Calculated properties

Si$_{2}$CGe (Fmm2), uniaxial [001] strain of -1.6% by GGA-PBEsol -> density of states within about 0.2 eV of the Fermi level 0.063 states/eV per atom, energy relative to the unstrained cell 2.076 meV/atom, uniaxial stress, positive in tension -2.550 GPa
Sc$_{6}$Y$_{2}$C (Fm$\bar{3}$m) by WC -> density of states within about 0.2 eV of the Fermi level 1.687 states/eV per atom
GaPd$_{2}$La$_{2}$As (P$\bar{6}$m2) by vdW-DF-cx -> density of states within about 0.2 eV of the Fermi level 0.785 states/eV per atom
NbTaSi$_{3}$C$_{5}$ (P3m1), at 6 gigapascals by HISS+SOC (remark: doubtful: the average over energy may be far from the value at the Fermi level itself, and can even change the other way) -> density of states within about 0.2 eV of the Fermi level 0.235 states/eV per atom
Nb3Au (Pm-3n), +1% biaxial strain in the (110) plane by HISS -> density of states within about 0.2 eV of the Fermi level 1.105 states/eV per atom, energy relative to the unstrained cell 2.747 meV/atom, mean in-plane stress, positive in tension 2.967 GPa
MgSr$_{5}$ (P$\bar{6}$2m) by HSE06 (remark: doubtful: the average over energy may be far from the value at the Fermi level itself, and can even change the other way) -> density of states within about 0.2 eV of the Fermi level 0.766 states/eV per atom
Ta4Mn (I4/m) by r²SCAN+rVV10 -> density of states within about 0.2 eV of the Fermi level 0.772 states/eV per atom
Ni$_{3}$RuLu$_{2}$ (R$\bar{3}$m) by HSE06 -> density of states within about 0.2 eV of the Fermi level 0.691 states/eV per atom
Ag3Cu (P4/mmm) by HSE06 -> density of states within about 0.2 eV of the Fermi level 0.232 states/eV per atom, mean Fermi velocity 12.11 10⁵ m/s
IrPdSrGe$_{2}$ (I$\bar{4}$m2) by HSEsol+SOC -> density of states within about 0.2 eV of the Fermi level 0.434 states/eV per atom
L12 Ir$_{3}$Ti, +2% biaxial (001) strain at constant perpendicular cell length by TPSS -> density of states within about 0.2 eV of the Fermi level 0.703 states/eV per atom, mean Fermi velocity 4.570 10⁵ m/s
Fe$_{2}$Mn$_{3}$ (P4/mmm) by GGA-PBEsol -> density of states within about 0.2 eV of the Fermi level 1.210 states/eV per atom, spin polarisation near the Fermi level 57.80 %, shear modulus (Hill average) 99.44 GPa, Young's modulus (Hill average) 262.2 GPa, elastic constant C11 304.2 GPa, elastic constant C12 200.0 GPa
AgZnSc$_{2}$ (Fm$\bar{3}$m) by HSEsol -> density of states within about 0.2 eV of the Fermi level 0.563 states/eV per atom, mean Fermi velocity 6.097 10⁵ m/s
CaZrSb (P4/nmm) by rev-vdW-DF2 -> density of states within about 0.2 eV of the Fermi level 0.336 states/eV per atom
GaSc$_{3}$N (Pm$\bar{3}$m) by GGA-PBEsol -> density of states within about 0.2 eV of the Fermi level 0.426 states/eV per atom, shear modulus (Hill average) 93.82 GPa, Young's modulus (Hill average) 223.3 GPa, elastic constant C11 260.4 GPa, elastic constant C12 49.71 GPa, elastic constant C44 86.84 GPa
WZr$_{2}$N (P6$_{3}$/mmc) by GGA-PBEsol -> density of states within about 0.2 eV of the Fermi level 0.804 states/eV per atom